Calculations on the decomposition Al(CH3)Cl* → Al(CH3)* + Cl* over Al-terminated γ-TiAl(110) with harmonic transition-state theory on RPBE//rev-vdW-DF2 yield a log10 of the forward rate constant in s⁻¹ (200 °C) of 11.0, a log10 of the forward rate constant in s⁻¹ (300 °C) of 11.3, a log10 of the forward rate constant in s⁻¹ (400 °C) of 11.6 and a log10 of the backward rate constant in s⁻¹ (300 °C, per site at unit coverages) of 11.9. With HSE06-D3(BJ)//r²SCAN+rVV10 with a ωB97M-V cluster correction, we obtain for the reaction Cl* + H* → HCl(g) (recombinative desorption) with one atom from each of two neighbouring top atoms that aren't dimerised (GeH-Cl and GeH-H) on otherwise hydrogen-covered germanium (001)-(2×1) surface (2.56 nm² cell) (remark: r2SCAN+rVV10 missed its lab check on barriers; a lower path may exist) an activation barrier of 2.27 eV and a reverse barrier (from the adsorbed products) of 1.83 eV. With PBE0-D3(BJ)//ωB97X-D3(BJ), we obtain for the gas-phase ion-pair formation e⁻ + Nb(NtBu)Cl → NbCl⁻ + NtBu⁺ (rearranged) + e⁻ (remark: not checked against measurements; a ground state's spin is unsure) a thermochemical threshold energy at 0 K of 10.09 eV. Calculations on the isolated neutral Se–Os diatomic system (lowest electronic state found, spin-unrestricted) with scalar-relativistic LDA (remark: unlike r2SCAN's) yield a net number of unpaired spins (1.1 Å apart) of 0.00, a net number of unpaired spins (1.8 Å apart) of 0.00 and a net number of unpaired spins (2 Å apart) of 2. Calculations on a surface O atom (bonded to H and 2 Hf; 0.3 Å below the adsorbate-free surface's top heavy atom) beside intact adsorbed aniline on hydroxyl-covered monoclinic HfO2(-111) with OH densities of 2.3 nm⁻² (terminal) and 2.3 nm⁻² (bridging) (coverage 0.76 per nm²) with r²SCAN on r²SCAN+rVV10 geometries yield a Bader charge of O (ground state) of -1.30 e and a Bader charge of O (with the core hole, counting its charge) of -0.89 e. With scalar-relativistic CCSD(T), we obtain for the isolated neutral Ru–Ag diatomic system (lowest electronic state found, spin-unrestricted) (remark: unlike r2SCAN's) a net number of unpaired spins (1.5 Å apart) of 1 and a net number of unpaired spins (1.6 Å apart) of 1. With r²SCAN with semicore states, we obtain for a Ga atom (bonded to 4 O at 1.83 to 1.87 Å) in amorphous InGaZnO_x (In/Ga/Zn molar ratio 1/3/2) (defect-free, quenched sample 7) (remark: such values missed their lab check; a learned potential made the glass) a quadrupole coupling C_Q of ⁷¹Ga of -9.5 MHz. With RPBE//r²SCAN+rVV10, we obtain for the etch step (*O)2SiF2 + HF(g) → (*O)SiF3 + *OH (HF breaking the Si-O back bond; once the site has reacted with 1 HF) on a-SiO2 with a free-OH surface coverage of 1.4 groups/nm² (at the Si that starts bonded to F at 1.58, F at 1.58, O at 1.59 and O at 1.60 Å, whose 1.60 Å bond breaks, 1.45 nm² cell) (remark: r2SCAN+rVV10 missed its lab check on barriers; one patch of a glass that a learned potential made; one site of one small amorphous model; the surface is metastable, as it has a lower form) an activation barrier (from the adsorbed state) of 0.84 eV, a transition-state energy (relative to the separated reactants) of 0.85 eV and a reverse barrier of 0.96 eV. With r²SCAN+rVV10//rev-vdW-DF2, we obtain for the reaction Cu(hfac)2* → Cu(hfac)* + hfac* on Al-terminated θ-CuAl2(001) precovered with 2.7 CH3 per nm² (1.83 nm² cell, hfac: hexafluoroacetylacetonate) (remark: the same calculation in rev-vdW-DF2 missed its lab check on clean surfaces' barriers; the surface itself rearranges; it may split as it lands; the saddle has no imaginary mode on a rigid slab) an activation barrier from the adsorbed reactant of 0.15 eV. Calculations on As_O in B4 zinc(II) oxide (in its lowest form at each charge) with DD-r²SCAN (remark: not checked against measurements) yield a lowest principal value of the elastic dipole (positive if it expands the crystal) (charge -1, Fermi level at the valence band top) of 15.2 eV, a middle principal value of the elastic dipole (positive if it expands the crystal) (charge -1, Fermi level at the valence band top) of 15.2 eV and a highest principal value of the elastic dipole (positive if it expands the crystal) (charge -1, Fermi level at the valence band top) of 15.9 eV. With HSE06 on r²SCAN geometries, we obtain for an O atom (bonded to 1 Ga and 2 Zn; to 1 Ga and 3 Zn without the defect; 3.82 Å from the defect) at interstitial H (charge +1; as a hydroxyl; nearest metals Zn at 2.3 Å, Zn at 2.4 Å, Zn at 2.5 Å, Zn at 2.7 Å and Zn at 2.7 Å) in a-GaZnO (Ga:Zn = 1:5) (remark: such values missed their lab check; a learned potential made the glass; includes a lasting rearrangement of the glass) a quadrupole coupling C_Q of ¹⁷O of 4.86 MHz. With scalar-relativistic Hartree-Fock, we obtain for an isolated pair of neutral Ni and Re atoms (lowest electronic state found, head-on collision, by centre-of-mass energy) (remark: not checked against measurements; lacks spin-orbit coupling, which matters here) a distance of closest approach (at 10 eV) of 1.686 Å, a distance of closest approach (at 30 eV) of 1.358 Å and a distance of closest approach (at 100 eV) of 1.075 Å.